Compound	Space group	Case	Functional	Remark	Highest zone-center phonon [cm-1]	experimental value
YPd2Al	P63/mmc	at 9 GPa	DFT-HSE06	without LO-TO splitting	316	-
rhombohedral Bi2Se3	R-3m	-1.5% uniaxial strain along [0001]	PET-OMAD-S+D3(BJ) (machine-learned potential)	without LO-TO splitting	184	unstrained Bi2Se3 (R-3m): highest zone-centre phonon 180 cm⁻¹ (bulk A1g(2) mode, cooled in He-flow cryostat, Raman scattering)
YScLi2Se4	#10	-	DFT-PBEsol	without LO-TO splitting	300	-
MoWSe4	#8	pressure: 2 GPa	GFN1-xTB (tight binding)	doubtful: it relaxed to a cell whose proportions differ from the given one's by over 8%; without LO-TO splitting	309	-
VHfAgO5	#15	-	DFT-PBEsol	without LO-TO splitting	912	-
Mo6W	#166	-	PET-OMat-S (machine-learned potential)	without LO-TO splitting	222	-
MnPt	#221	-	AM05	not the ground state; without LO-TO splitting	209	-
Au5Pt	#65	(100) plane strained biaxially by -3.6%	DFT-PBEsol	without LO-TO splitting	180	-